First-principles data

Within r²SCAN, tetragonal K2CdSnS4 (I-4) is found to have a static relative permittivity of 11.0. Within r²SCAN, cubic Cs2NaInBr6 (Fm-3m) is found to have a static relative permittivity of 8.3. Within r²SCAN, RbLi2VO4 (I-42m) is found to have a static relative permittivity of 10.9. Within r²SCAN, cubic Fr2LuAgBr6 (Fm-3m) is found to have a static relative permittivity of 8.9.